Calculated properties

Al3GaBN5 (Cm) by DFT-r2SCAN -> E_f -1.24 eV atom⁻¹
W3Zn3O8 (R-3m) by DFT-PBEsol -> E_f -1.56 eV atom⁻¹
BiFe2Sr2SbN (Cm) by DFT-HSE06 (remark: doubtful: it includes the strain energy of another functional's geometry) -> E_f -0.52 eV atom⁻¹
Co6PdNi (Pmm2) by DFT (LDA) (remark: doubtful: it includes the strain energy of another functional's geometry) -> E_f 0.08 eV atom⁻¹
RbBeP (P63/mmc) by PET-OMAD-S (machine-learned potential) -> E_f -0.38 eV atom⁻¹
MoTaHfS6 (R3) by DFT-PBEsol (remark: doubtful: it includes the strain energy of another functional's geometry) -> E_f -1.12 eV atom⁻¹
SrH4O2Br2 (C2/m) by DFT-PBEsol -> E_f -1.50 eV atom⁻¹; vs experiment: SrH4O2Br2 (phase not stated): formation enthalpy -1330 kJ/mol (single crystal)
CdSiP2 (P-4m2) by SevenNet-l3i5 (machine-learned potential) -> E_f -0.18 eV atom⁻¹; vs experiment: CdSiP2 (I-42d): formation enthalpy -108.8 kJ/mol
AlGa2Co3 (I4/mmm), I4/mmm order with 67% unlike pairs by SevenNet-0 (machine-learned potential) -> E_f -0.42 eV atom⁻¹
WVS4 (C2/m) by DFT (LDA) (remark: doubtful: it includes the strain energy of another functional's geometry) -> E_f -1.18 eV atom⁻¹
BiInSe2 (P4/mmm) by RPA@r2SCAN -> E_f -0.33 eV atom⁻¹
Sn4AuAgLa2 (Amm2) by SG4 -> E_f -0.62 eV atom⁻¹
La3ScBiSb3 (Amm2) by DFT-HSE06 (remark: doubtful: it includes the strain energy of another functional's geometry) -> E_f -1.33 eV atom⁻¹
Al6K (Pm-3m) by PET-OMAD-S (machine-learned potential) -> E_f 0.40 eV atom⁻¹
WSiSe (P4/nmm) by DFT-r2SCAN (remark: doubtful: it includes the strain energy of another functional's geometry) -> E_f -0.12 eV atom⁻¹
Sc4ZnC2Pb (P-6m2) by DFT-PBEsol -> E_f -0.52 eV atom⁻¹